Calculated properties

We ran LAK on r2SCAN geometries on an O atom (bonded to 1 In, 1 Ga and 1 Zn; 3.61 Å from the defect) at an O vacancy holding two H (charge 0; as two H on metals; the missing O was bonded to 1 Ga and 2 Zn; nearest metals Ga at 1.8 Å, Zn at 2.0 Å, Zn at 2.8 Å, In at 2.9 Å and Ga at 3.7 Å) in amorphous InGaZnO4 with a low mass density of 4.75 g cm⁻³ (remark: such values missed their lab check; a learned potential made the glass) and found that its nuclear quadrupole coupling constant C_Q of ¹⁷O is 3.87 MHz.